Simulation summary

Cs-Pt-Au-Ga compound CsPtAu₂Ga₄ (No. 123) by r2SCAN+rVV10 => mean atomic volume 23 A^3/atom
Ti5Ga2 (Imma), (012) surface by DFT (PBEsol) => vacuum work function 4.0 eV